With LDA, we obtain for Cd2SeTe [P-4m2] a volume of 30.2 Å³/atom.